First-principles data

Within DFT (PBEsol), Co2Cu5Ni (space group P2/m) is found to have a ΔE_f of 0.08 eV atom⁻¹.
Within r2SCAN meta-GGA, Ba2SrIn3Sn3H3 (space group R3) (remark: doubtful) is found to have an electron effective mass of 0.05 m0.
Within BEEF-vdW, intermetallic NbCo4Al5 (space group P4/mmm) is found to have a DOS within ~0.2 eV of E_F of 0.551 states/eV per atom.
Within HSE06 hybrid DFT, intermetallic RhPt5 (space group C2/m) (+3.6% axial strain along [100] at fixed cross-section) (remark: without LO-TO splitting) is found to have a maximum zone-center phonon frequency (no LO-TO splitting) of 190 cm^-1.